Calculated properties

Compound, Symmetry, Theory, DOS within ~0.4 eV of E_F [states/eV per atom], Spin polarisation in the vicinity of the Fermi level [%], Largest single-site spin moment (m_max) [μB]
PdRu7Ge4, P-3m1, HSE, 0.308, 26.57, 2.112